r²SCAN run on Bi3Sn3Cu5Au in P3m1, #156 finished: a = 4.302 angstrom, unit-cell parameter c = 15.53 angstrom
PET-OMat-S (machine-learned potential) run on Ag2TeSeS in Cm, #8 finished: V/N = 26.5 A^3/atom
r2SCAN+D3(BJ) run on WSeS in C2/m finished: V/N = 19.3 A^3/atom
LDA run on Ru5Pt4 in I4/mmm, (001) surface, 3.8 Å film finished: E_vac − EF = 5.47 eV
r²SCAN run on Mo4WNb in Cmm2, #35 finished: density of states within about 0.2 eV of the Fermi energy = 0.472 states/eV per atom
HISS run on AlV3 in Cmmm, #65, point defect Vac_{V}[0] (next to 4 Al and 10 V), 36-atom host supercell finished: density of states within about 0.4 eV of the Fermi energy = 0.700 states/eV per atom
HSEsol run on Sn2AuPd8 in C2/m, #12 finished: density of states within about 0.4 eV of the Fermi energy = 0.299 states/eV per atom
r²SCAN run on WIrO5 in Amm2, #38, point defect N_{O} (next to 2 W), 2.86% N-doped finished: density of states within about 0.4 eV of the Fermi energy = 0.240 states/eV per atom
PET-OMAD-S+D3(BJ) (machine-learned potential) run on SnAl4SiSe2 in I-4, #82 finished: V/N = 24.2 A^3/atom
r²SCAN run on Ru2MoNb3, (010) surface slab, thickness ≈ 13 Å, indexed as {110} in the underlying cubic cell finished: theoretical bandgap = 0.00 eV
r2SCAN+SOC run on HgMgTe2 in P-4m2, #115, point defect V_{Te}[0], vs. pure elements, 32 atoms/cell finished: ΔEf = 2.40 eV
r²SCAN run on Ge3SiC in Cm, #8, point defect Al_{Si} (next to 1 C), 25% Al-doped finished: a = 12.11 angstrom, b-axis lattice constant = 3.586 angstrom, unit-cell parameter c = 9.139 angstrom, mean nearest-neighbor distance dNN of the dopant site = 1.973 angstrom, relative change in mean atomic volume = 0.433 %
r²SCAN run on Ga2Zr2La in I4/mmm, #139, point defect La_{i}[0], vs. pure elements, 25 atoms/cell finished: ΔEf = 2.86 eV
SevenNet-l3i5 (machine-learned potential) run on Zn2Au2Pd3Ni in Fmmm, #69 (remark: doubtful: the cell and its end members may not have kept one structure) finished: alloy formation enthalpy from the P4/mmm parent compounds Ni2AuZn and Pd2AuZn = 9.435 meV per atom
r2SCAN0 run on CuN3C3H4Cl in P-1, #2, point defect C_{i}[0], 24-atom host supercell (remark: doubtful: differences from other cells or methods may come from unequal k-meshes, smearings or other settings) finished: maximum site-projected spin moment = 0.856 μB
HSE06 run on NiFe4Hf in F-43m, #216 finished: magnetic moment per atom = 1.76 Bohr magnetons per atom
PBEsol run on CdI2-type NiO2, point defect Au_{Ni}, substitution level 1/9 (remark: doubtful: it includes the strain energy of another functional's geometry) finished: substitution energy = 3.49 eV
PBEsol run on CdBaP2O7 in P-1, #2, point defect P_{Cd}[0], 44-atom host supercell finished: M_tot per cell = 1 μB, maximum site-projected spin moment = 0.264 μB
vdW-DF-cx run on Sn3Se4 in R-3m, #166, free-standing 2D crystal, 2 monolayers (remark: doubtful) finished: density of states within about 0.2 eV of the Fermi energy = 0.490 states/eV per atom
MACE-MPA-0 (machine-learned potential) run on (100)-oriented Al2Pd5Y surface in I4/mmm, #139, 6.1 Å thick film finished: surface energy γ = 1.36 J/m^2
optB88-vdW run on Nb2MoSe4Te2 in P3m1 (remark: doubtful: a missing or small moment may come from starting with too little spin, or none) finished: maximum site-projected spin moment = 0.003 μB
PBEsol run on (10-11)-oriented AgPd2Y4 surface in R-3m, #166, 4.2 Å thick film finished: E_vac − EF = 2.59 eV
r2SCAN+D3(BJ)-ATM run on (11-20)-oriented VNbCSn surface in P-6m2, #187, 7.9 Å thick film finished: density of states within about 0.2 eV of the Fermi energy = 0.708 states/eV per atom
r2SCAN+SOC run on ZrCu2STe2 in C2/m, #12 finished: hole conductivity effective mass (directional harmonic mean) = 0.363 m₀